Computed values

wurtzite magnesium telluride, -1.5% (0001) biaxial strain by DFT-PBEsol (remark: without LO-TO splitting) → top zone-centre optical mode 270 cm-1
TaLi2SbO6 [R3], +2.4% equibiaxial strain in (11-20), other strain components zero by RPBE (remark: doubtful) → mh* (harmonic average over directions) 2.496 m_0
cubic K2SnCl6 [Fm-3m], +2% uniaxial strain along [111] by PET-OMat-S (machine-learned potential) → ΔE vs. the undeformed cell 0.619 meV atom⁻¹, tension-positive uniaxial stress 0.324 GPa
CrLaO2S [P4/mmm] by DFT-PBE (remark: not the ground state) → volume 14.7 Å³/atom
Li7NbO6 [R3] by DFT-PBE → conduction-band effective mass 2.48 m_0
PdMn3 [P-6m2] by PET-OMat-S (machine-learned potential) → isotropic shear modulus μ (Hill approximation) 82.04 GPa, modulus of elasticity (Hill average) 128.0 GPa, elastic stiffness coefficient c11 135.9 GPa, elastic stiffness coefficient c12 -48.49 GPa, elastic stiffness coefficient c13 -22.00 GPa, elastic stiffness coefficient c33 192.2 GPa
Pd2CoMn [Pmmm] by DFT-PBEsol → magnetic moment per atom 0.00 μB/atom
MoVSe4 [P-6m2], on the lattice of MoVS4 by DFT-r2SCAN → D(E) averaged from about 0.2 eV below to about 0.2 eV above EF 0.181 states/eV per atom, spin polarization around the Fermi energy -44.42 %, maximum site-projected spin moment 0.878 μB